According to r²SCAN, the gallium-phosphorus pair (Ga(Si)–P(Si)) in α-quartz silicon dioxide [#154] (charge 0, C1 symmetry, atom: the defect's P, with 4 O as neighbours) has a largest wavenumber from the one-atom partial Hessian (rest of the lattice frozen) of 830 cm^-1, an Einstein wavenumber along the intermediate principal axis (all other atoms fixed) of 728 cm^-1 and a single-atom vibrational frequency in the softest direction with all other atoms frozen of 723 cm^-1.

According to RPBE, the Ti adatom on the Si/Ti-terminated (010) surface of FeB-type TiSi (unreconstructed) (remark: not checked against measurements; its lowest form is Ti on Si's site plus Si adatom; uses lower magnetic states in which it wasn't relaxed; this ideal face wouldn't be stable in equilibrium) has an effective formation energy (stoichiometric bulk reference, 300 °C) of 0.98 eV.

According to LAK on r²SCAN geometries, an In atom (bonded to 6 O at 2.09 to 2.52 Å) in amorphous InGaZnO4 (cooled at 3 K/ps) (defect-free, quenched sample 4) (remark: such values missed their lab check, which had only other elements; a learned potential made the glass) has a QCC C_Q for In-115 of -254 MHz.

At the r²SCAN+rVV10 level, the reaction N-[C3H7Cl2Si]* + MoO2Cl2 → N-MoOCl2(O[C3H7Cl2Si])* at a full inhibitor layer of trichloro(propyl)silane (bound by Si(nPr)Cl3 + H* → SiC3H7Cl2* + HCl; 2.6 per nm²), less one molecule per cell, on amorphous Si3N4 with 4.3 NH2 and 4.3 NH per 100 Å² of surface (surface cell area 1.16 nm²) (remark: not checked against measurements; an unconfirmed saddle; its edge-sharing tetrahedra may be unusually reactive; one patch of a glass that a learned potential made; the slab has a lower form) shows an apparent activation energy relative to the separated reactants of 1.32 eV and an energy barrier with respect to the adsorbed state of 1.94 eV.